DFT results

When YSc2Mg2 in I4/mmm is calculated with DFT (r2SCAN), the average volume per atom is 25.5 Å^3/atom.
We ran DFT (r2SCAN) on the Ti3NbIn2 (010) surface in Cmmm (remark: on the Ti2NbIn side of (010), N next to Nb and Ti, H to Ti) and found that its dissociation barrier of adsorbed NH3 (r2SCAN) is 0.49 eV and its r2SCAN saddle-point energy for NH3 dissociation is -0.597 eV.
We ran r²SCAN+rVV10 on Ta2VS6 in Cm and found that its rigidity modulus is 31 GPa and its E-modulus is 77 GPa.
We ran DFT (r2SCAN) on TlNbB2O6 in Pna2_1 and found that its rigidity modulus is 26 GPa and its E-modulus is 64 GPa.
When BaAg3Cd2 in P6/mmm is calculated with DFT (r2SCAN), the rigidity modulus is 21 GPa and the E-modulus is 55 GPa.
We ran DD-r²SCANH with spin-orbit coupling on Ba3SrSb2O9 in P-1 and found that its energy by which the lowest direct gap exceeds the band gap with the DD-r2SCANH functional is 0.11 eV.
When Fe2Co2Al in R-3m is calculated with DFT (r2SCAN), the rigidity modulus is 106 GPa and the E-modulus is 267 GPa.
When PdSbAs in P2_13 is calculated with DFT (r2SCAN), the ρ is 8.13 g/cm^3, the decomposition energy ΔEd (compound minus competing phases) is 11 meV per atom, the cohesive energy of the solid is 3.51 eV/atom and the N(EF) is 0.25 per eV per atom.
We ran r²SCAN+U, at the ground state's structure on La3AlO6 in Cmc2_1 and found that its estimated EC − E_5d(Ce³⁺) is 0.50 eV.
We ran r²SCAN+DMFT at 600 K with a fixed double counting, paramagnetic, from the conductivity under 0.5 eV on full-Heusler Co2TiGe (double counting: fixed, kelvin: 600, wavelength: 633) and found that its plasma energy from the DMFT conductivity integrated up to 0.5 eV is 3.07 eV.
When Hg4CdSe5 in I-4m2 is calculated with r²SCAN+rVV10, the formation energy from the elements is -0.33 eV/atom.
We ran DFT (r2SCAN) on Sr7AgRu8F48 in P-1 and found that its ρ is 4.93 g/cm^3, its decomposition energy ΔEd (compound minus competing phases) is 4 meV per atom and its cohesive energy of the solid is 4.43 eV/atom.
We ran DFT (r2SCAN) on the (10-10) surface of Nb2ReMn3 in P63/mmc and found that its vacuum work function is 4.05 eV.
We ran DFT (r2SCAN) on ErIrSn in P-62m (remark: 4f levels left out) and found that its calculated band gap is 0.00 eV.
When the (10-10) surface of Zr5Sb3 in P63/mcm is calculated with r²SCAN+rVV10, the specific surface energy is 1.44 J m⁻².
We ran DFT (r2SCAN) on the Y2CS (10-14) surface in R-3m and found that its VBM depth below vacuum is 3.67 eV.
When defect chalcopyrite cadmium gallium telluride is calculated with DFT (r2SCAN), the electronic dielectric permittivity εel (r2SCAN meta-GGA) is 8.67.
We ran DFT (r2SCAN) on AgAlCr4Te8 in F-43m and found that its average volume per atom is 27.2 Å^3/atom.
We ran DFT (r2SCAN) on β-DyAl3 in R-3m and found that its rigidity modulus is 67 GPa and its E-modulus is 158 GPa.
We ran hybrid DFT (HSE06) on HoSeBr in Pmmn (remark: 4f levels left out) and found that its calculated smallest direct gap is 3.20 eV and its calculated band gap including spin-orbit coupling is 3.06 eV.
When NaInS2 in R-3m is calculated with r²SCAN+rVV10, the formation energy from the elements is -1.12 eV/atom.
We ran DFT (r2SCAN) on Nb36PdGa17C18 in P-6m2 and found that its rigidity modulus is 109 GPa and its E-modulus is 274 GPa.
We ran hybrid DFT (HSE06) on MgCN3H3 in P6_3/m and found that its calculated smallest direct gap is 5.94 eV, its ρ is 2.13 g/cm^3 and its decomposition energy ΔEd (compound minus competing phases) is 13 meV per atom.
We ran DFT (r2SCAN) on interstitial B (B_i) in α-trisilicon tetranitride and found that its volume change on inserting one B atom is 11.5 Å³ and its ΔM_tot of the cell on adding one B atom is 1 μB.